First-principles data

Q: What does ωB97M-V//ωB97X-D3(BJ) give for the gas-phase reaction Al(CH3CH(CH3)O)(CH3)2 + Si(OH)2(OSiH3)2 → Al(OSi(OH)(OSiH3)2)(CH3)2 + CH3CH(CH3)OH (second reactant: a molecular model of a geminal silanol; surface modeled: silica) (remark: not checked against measurements; the pair has a much lower bound form, so the molecule may stay on the site instead; the new group bends back onto the metal, which a surface may not allow)?
A: The reaction free energy ΔG at 100 °C and 1 bar is -17.5 kJ/mol, the reaction free energy ΔG at 200 °C and 1 bar is -14.8 kJ/mol, the reaction free energy ΔG at 300 °C and 1 bar is -12.3 kJ/mol and the reaction free energy ΔG at 400 °C and 1 bar is -9.9 kJ/mol.

Task: estimate the ωB97M-V//ωB97X-D3(BJ) result for the gas-phase reaction HfCl4 + B(OH)(OSiH3)2 → Hf(OB(OSiH3)2)Cl3 + HCl (second reactant: a molecular model of boron's hydroxyl; surface modeled: silica) (remark: not checked against measurements).
Answer: reaction free energy ΔG at 100 °C and 1 bar 12.6 kJ/mol, reaction free energy ΔG at 200 °C and 1 bar 15.1 kJ/mol, reaction free energy ΔG at 300 °C and 1 bar 17.6 kJ/mol and reaction free energy ΔG at 400 °C and 1 bar 20.2 kJ/mol